IrCu₃Al₅ (010) [Imm2], 6.5 Å thick film by PBE (remark: doubtful: it includes the strain energy of another functional's geometry) → specific surface energy 1.1 J/m2
tungsten(IV) sulfide, neutral S-on-W antisite (S_W) in a sheet, 36-atom supercell, W-rich conditions by PBE → defect formation energy 7.2 eV
HfZr₂SnSe₈ [C2/m], two-dimensional crystal, layer count 1 by r²SCAN+rVV10 → ΔE_f -1.2 eV per atom
marcasite-type RuSb2 [Pnnm] by r2SCAN → calculated occupied-unoccupied gap 0.151 eV
columbium [Im-3m] by r2SCAN → bulk modulus 177 GPa [expt.: bulk modulus 170.3 GPa (bcc, polycrystal, 298 K)]
InGa₂P₃ (010) [Imm2], 5.9 Å thick film by WC → valence band maximum below the vacuum level 5.4 eV
Gd2BiO2 [I4/mmm] by PBEsol (remark: doubtful) → DOS within ~0.2 eV of E_F 0.138 states/eV per atom, spin polarization near E_F -10.22 %
CrMo₃C₂N₂ (11-20) [P-3m1], 5.7 Å thick film by MACE-MPA-0 (machine-learned potential) → specific surface energy 2.1 J/m2
iron orthotantalate (001) [P2₁/c], 5.1 Å thick film by PBEsol (remark: not the ground state) → valence band maximum below the vacuum level 6.0 eV
NiO [Fm-3m] by LDA (remark: doubtful) → length of lattice vector a 4.048 Å, theoretical density 7.477 g/cm³, ⟨d_NN⟩ 2.024 Å, minimum nearest-neighbour distance 2.024 Å [expt.: a = 4.177 Å (298 K), density 6.67 g/cm³ (cubic, 298 K)]
Nb₃AsP₂ [Cm] by PET-OMat-S (machine-learned potential) → Voigt–Reuss–Hill shear modulus 98.60 GPa, Hill-averaged Young's modulus 249.0 GPa, Poisson's ratio (Voigt–Reuss–Hill average) 0.263
Al₂NP [P3m1] by LDA (remark: without LO-TO splitting) → maximum zone-center phonon frequency (no LO-TO splitting) 653 cm-1